Calculated properties

At the r2SCAN on r2SCAN+rVV10 geometries level, a surface Ru atom (bonded to 9 Ru, and to Hf of the adsorbate; level with the adsorbate-free surface's top heavy atom) beside intact adsorbed HfCp2Cl2 on clean Ru(0001) surface (surface concentration Γ = 0.99 nm⁻²) (remark: at best metastable, as a reacted form is lower) shows a net Bader charge of the ruthenium atom in the ground state of -0.30 e and a net Bader charge of the core-ionized ruthenium atom, core-hole charge included of -0.56 e.